Simulation summary

rev-vdW-DF2 run on bare tetragonal SrTiO3(001), SrO-ended, ordered monolayer of the sulfonic acid C8H18O3S (R-SO3H → RSO3* + H*, R = octyl, H* on a surface anion), 3.3 × 10¹⁴ molecules/cm², 1 per cell finished: N_gauche in the tails = 0 per cell, average number of bonds formed with the substrate = 4 per molecule, average adsorbate–substrate bond length d(O–Sr) = 2.72 Å
DD-RSH-CAM run on magnesium aluminum oxide spinel, interstitial P atom (remark: the guest may have taken a host atom's site; this charge state isn't settled) finished: shortest P–O bond length, q = +5 = 1.53 Å, shortest P–Al bond length, q = -3 = 2.21 Å
r²SCAN run on rutile GeO2 (P42/mnm), Rh on Ge's site, net spin 1 μB at charge 0 and 0 μB at charge -1 (remark: such values missed their lab check) finished: PL FWHM (0 K, hole capture, initial charge -1) = 0.54 eV
DD-r²SCAN run on alpha-quartz silicon dioxide, S–vacancy complex (S_{O}–V_{Si}), energetically preferred configuration in each charge state (remark: depends on the cell's size; not checked against measurements) finished: relaxation volume ΔV_rel of the -2 charge state, Fermi energy at the valence band edge = -0.1 Å3, relaxation volume ΔV_rel of the -2 charge state, Fermi energy at the conduction band edge = -41.4 Å3, ∂E^f/∂ε_biax, (001) plane, tensile ε > 0, q = -2, EF = VBM = -43 meV/%, dE_f/dε for uniaxial stress ∥ [100] (ε > 0 in tension, q = -2, EF = E_VBM, min. over orientations) = -49 meV/%, upper limit over orientations of the formation energy vs. tensile strain slope, uniaxial stress along [100], charge -2, Fermi energy at the valence band edge = 0 meV/%
HSE06 ΔSCF on r²SCAN+rVV10 geometries run on hydroxylated (-111) face of monoclinic-phase ZrO2 bearing 4.5 bridging OH groups per square nanometer, C atom (bonded to 3 H and Ga; C-Ga 2.00 Å; one of 2 alike) of intact adsorbed GaMe3, θ = 0.75 nm⁻² (remark: its lab check passed, but had no case like this; a bond of the surface opens) finished: binding energy Eb of the carbon 1s level with respect to the vacuum level of the surface without adsorbates (calibrated to one measured line) = 287.86 eV
r²SCAN with HSE06 band edges run on cubic zinc(II) sulfide, interstitial C atom, dopant-favourable growth limit, μ_C − μ_C(elemental) = 0 eV (remark: a lower state may be missing; the defect may not keep this charge in a larger cell; an unsure finite-size correction; not checked against measurements) finished: defect formation energy at the valence band maximum (q = +4) = 3.16 eV
r²SCAN+rVV10 with HSE06 band edges run on wurtzite cadmium selenide, substitutional Nb impurity at the Cd site (remark: spin-orbit coupling matters here, and is left out; less sure for a partly filled d or f shell) finished: trap level Et − Ev (1+/2+) = 0.67 eV, trap depth Ec − Et (1+/2+) = 0.92 eV
ωB97M-V/SMD//B3LYP-D4 run on the aqueous cleavage of the Si-H bond of SiH3-H by NH2O⁻, 3 further explicit waters, etchant at 1 mol/L, associative path (remark: this method missed its lab check) finished: electronic energy of the reactant complex relative to the isolated reactants = -15.2 kJ/mol, electronic energy of the first transition state (Si–O bond formation with hydrogen transfer) with respect to the isolated reactants = 0.5 kJ/mol, ΔE_elec of the intermediate (adduct) vs. separated reactants = -44.5 kJ/mol, Eel(TS2, Si–H breaking and H transfer) − Eel(separated reactants) = 26.7 kJ/mol, electronic energy ΔE of the product complex referenced to the free reactants = -96.4 kJ/mol
HSE06-D3(BJ)//r²SCAN+rVV10 run on GaN(0001) with NH2 (θ = 0.75) and NH3 (θ = 0.25) coadsorbed on separate surface Ga atoms, etch step *Ga + *NH2 + HI(g) → *Ga-I + NH3(g) (HI turning NH2 into NH3), surface area of 1.05 nm² per cell (remark: not checked against measurements; a higher saddle may lie on the way; the polar slab has an unscreened field; the saddle covers only a later part of the step; the saddle may be that of another motion) finished: barrier height measured from the initial state of the reaction path = 1.13 eV, energy of the TS referenced to the separated reactants = -0.19 eV
r²SCAN+rVV10//rev-vdW-DF2 run on elementary step SiCl3F* → SiCl3* + F* at the Si/Ti-terminated (0001) surface of Ti5Si3 (remark: the same calculation in rev-vdW-DF2 missed its lab check; run without spin, with rev-vdW-DF2's change with spin added; the program warned about an electronic state; the barrier may be too low, as DFT didn't follow the whole path) finished: intrinsic activation energy of the surface step, from the adsorbed reactant = 0.41 eV, TS energy vs. gas-phase reactant = -1.99 eV
PBE0-D3(BJ) on r²SCAN+rVV10 geometries run on amorphous-phase Si2N2O, reaction Si-N + HCl → Si-Cl + H-N of one molecule with one Si-N bond, at one Si–N bond (1.73 Å) chosen for its low-lying transition state, where the attacked Si has 1 O and 3 N neighbors and the leaving N has 3 Si, at 93° and 156° to the bond (remark: the same calculation in r2SCAN+rVV10 missed its lab check on reaction energies; a learned potential made the glass; the attacked bond doesn't fully break) finished: reaction energy relative to the gas-phase molecule and the pristine glass (negative = exothermic) = -0.17 eV
r²SCAN with HSE06 band edges run on YAl3N4 (Cm), Li on Y's site, an ordered alloy finished: most positive stable charge state = 2 e, lower end of the stable charge-state range = -2 e
DD-PBE0 on HSE06 geometries run on 4H-SiC (P63mc), Be on Si's site next to interstitial H, 4H polytype, charge 0, spin 1/2, on the quasi-cubic site of Si, about C1 symmetry finished: spin population summed over all Be atoms = 0.04 electrons, spin population summed over all C atoms = 0.91 electrons, spin population summed over all H atoms = 0.00 electrons, spin population summed over all Si atoms = 0.05 electrons
PBE0-D3(BJ)/SMD//B3LYP-D4 run on the aqueous cleavage of the Ti-O bond of TiF3-OSi(OH)3 (a cluster model of a silicate of Ti) by HCl, 3 further explicit waters, etchant at 1 mol/L, its parts already together, a path on which the metal first binds the new group (remark: this method missed its lab check; no saddle was found, so a constrained structure stands in for it; includes the metal's uptake of water; the metal may hold too few waters; forms with a further bridge, which can be much lower, were left out) finished: G(TS3, Ti-O breaking) − ΣG(isolated reactants) at 25 °C = 13.0 kJ/mol
RPBE//rev-vdW-DF2 run on reaction HBr* → Br* + H* on Si/Ti-terminated C54-TiSi2(131) (axes a < b < c) (remark: not checked against measurements) finished: ΔEr (each adsorbed species calculated separately) = -1.57 eV
LAK on r²SCAN geometries run on amorphous InGaZnO_x (In/Ga/Zn molar ratio 2/1/2), O atom (bonded to 2 In and 1 Zn; to 2 In, 1 Ga and 1 Zn without the defect; 3.25 Å from the defect) at an O vacancy holding two H (charge +2; as one H on metal and a hydroxyl; the missing O was bonded to 3 In and 1 Zn; nearest metals Zn at 1.9 Å, In at 2.1 Å, In at 2.2 Å, Ga at 3.7 Å and In at 3.8 Å) (remark: such values missed their lab check; a learned potential made the glass; the sign means little, as η is near 1) finished: NQCC C_Q for ¹⁷O = -3.41 MHz